Computed values

crystal  symmetry  system  method  ΔH$_f$ (E$_F$ = E$_{VBM}$ + E$_g$/2) [eV]
monoclinic Sr$_3$CaHf$_4$O$_{12}$  Pm  lithium incorporated on the strontium sublattice (Li$_{\mathrm{Sr}}$), 1a site (0.48, 0, 0.51), most favorable growth conditions for the defect  r2SCAN with HSE06 band edges  0.14